We ran SOGGA on Al4NP2Sb (P-4m2) (remark: without LO-TO splitting) and found that its highest optical phonon frequency at Γ is 476 cm⁻¹. When CrFe4Pt (F-43m) is calculated with PET-OMat-S (machine-learned potential) (remark: without LO-TO splitting), the highest optical phonon frequency at Γ is 378 cm⁻¹. We ran DFT (PBEsol) on Ru2Al3 (I4/mmm) (remark: without LO-TO splitting) and found that its highest optical phonon frequency at Γ is 411 cm⁻¹. We ran AM05 on NiCo (Pm-3m) (remark: without LO-TO splitting) and found that its highest optical phonon frequency at Γ is 251 cm⁻¹. When rhombohedral vanadium diboride (#166) (keeping the WB₂ lattice) is calculated with PET-OMAD-S (machine-learned potential) (remark: without LO-TO splitting), the highest optical phonon frequency at Γ is 903 cm⁻¹. We ran DFT-LDA on cubic Sr₃AlO (#221) (remark: without LO-TO splitting) and found that its highest optical phonon frequency at Γ is 247 cm⁻¹. When phase III potassium nitrate (biaxially strained by +1% in the (101̄0) plane) is calculated with DFT (PBEsol) (remark: without LO-TO splitting), the highest optical phonon frequency at Γ is 1381 cm⁻¹. When orthorhombic CsBa₂TaO₅ (#71) is calculated with MACE-MPA-0 (machine-learned potential) (remark: without LO-TO splitting), the highest optical phonon frequency at Γ is 624 cm⁻¹. When monoclinic InGa₃AsSb₃ (#8) (under 1.5 GPa) is calculated with DFT (PBEsol) (remark: without LO-TO splitting), the highest optical phonon frequency at Γ is 183 cm⁻¹. We ran DFT (PBEsol) on orthorhombic Zn₃Se₂Te (#44) (biaxially strained by -1.5% in the (001) plane) (remark: without LO-TO splitting) and found that its highest optical phonon frequency at Γ is 224 cm⁻¹. We ran rVV10 on orthorhombic ZnBiI (#63) (keeping the ZnSbI lattice) (remark: without LO-TO splitting) and found that its highest optical phonon frequency at Γ is 191 cm⁻¹. When tetragonal MgAg₂PbS₄ (#111) is calculated with DFT (PBEsol) (remark: without LO-TO splitting), the highest optical phonon frequency at Γ is 334 cm⁻¹.